{"compound": "monoclinic P21/c ZrO2 doped with 6.25% Sn on the cation sites", "system": "no applied stress, one SQS realization with cell contents Zr30Sn2O64", "method": "HSE06 on r²SCAN+rVV10 geometries", "remark": "not checked against measurements", "energy referenced to the polar Pca21 structure [meV per formula unit]": -57.7}
{"compound": "antipolar orthorhombic (Pbca) ZrO2 co-doped with 12.5 cat.% Y and 12.5 cat.% Nb", "system": "no applied stress, one SQS realization with cell contents Zr24Y4Nb4O64", "method": "DFT-PBEsol", "remark": "not checked against measurements", "energy referenced to the polar Pca21 structure [meV per formula unit]": -8.2}
{"compound": "Y-doped, O-deficient tetragonal HfO2 (P42/nmc) with Y on 12.5% of cation sites and compensating vacancies on 3.12% of O sites", "system": "no applied stress, one SQS realization with cell contents Hf28Y4O62", "method": "DFT-PBEsol", "remark": "the same calculation in r2SCAN+rVV10 missed its lab check; the tetragonal cell is distorted, and is tetragonal only on average", "energy referenced to the polar Pca21 structure [meV per formula unit]": -9.3}
{"compound": "monoclinic HfO2 (P21/c) containing V substituents at 12.5% of cation sites, with charge neutrality kept by cation vacancies at 3.12% of cation sites", "system": "no applied stress, one SQS realization with cell contents Hf27V4O64", "method": "HSE06 on r²SCAN+rVV10 geometries", "remark": "not checked against measurements", "energy referenced to the polar Pca21 structure [meV per formula unit]": -75.4}